* AgIrSbO₆ (P3̄1c, No. 163): r2SCAN electrons per atom (filled shells, Ag 4d) 9.6, band centre from the Fermi level (filled shells, Ag 4d) -2.18 eV, electrons per atom (filled shells, Ir 5d) 6.2, band centre from the Fermi level (filled shells, Ir 5d) -4.85 eV, electrons per atom (filled shells, Sb 5s) 0.8, band centre from the Fermi level (filled shells, Sb 5s) -8.69 eV
* CaLa₂Pd₃ (P4/mmm, No. 123): r2SCAN absorption of a small sphere in water (400 to 700 nm) 23 μm²/μm³, absorption of a small sphere in water (700 to 1350 nm) 7.8 μm²/μm³
* Ti₂MnRh₃ (P4/mmm, No. 123): r2SCAN + spin-orbit coupling magnetic anisotropy constant -1.00 MJ/m³, magnetic anisotropy energy -0.55 meV per magnetic atom, spin magnetisation 0.65 T
* K3Nd(PO4)2 (P21/m): r2SCAN (remark: 4f levels left out) energy above hull 0.0 meV/atom, density 3.74 g/cm³ [experiment: density = 3.75 g/cm³ (monoclinic, from lattice constants)]
* ordered CsI₀.₂Br₀.₈ (I4/mmm, No. 139): r2SCAN+rVV10 mean electron effective mass 0.39 electron masses
* ordered W₀.₇₅Mo₀.₂₅SeS (P6̄m2, No. 187): r2SCAN+rVV10 field gradient Vzz (Mo) -8.45 ×10²¹ V/m², field gradient's asymmetry (Mo) 0.00, quadrupole coupling size (Mo) 4.49 MHz, highest NQR line (Mo) 1.35 MHz
* Ca₂CuRuO₆ (C2, No. 5): HSE06 theoretical least direct gap 1.24 eV
* SnSe2 (I-42d): r2SCAN+rVV10 shifted to the HSE06 gap refractive index at 589 nm (across c) 3.09, refractive index at 589 nm (along c) 3.16 [experiment: SnSe2 (P-3m1): refractive index = 3.26 (in the basal plane), refractive index = 2.88 (along c)]